DFT results

| Formula | Space group | Method | Result |
|---|---|---|---|
| rhombohedral MoZrLi<sub>2</sub>O<sub>6</sub> | #148 | vdW-DF2 | mean electron mass 0.65 m_e |
| monoclinic GaAlO<sub>3</sub> | - | PBE | energy of formation -2.41 eV/atom |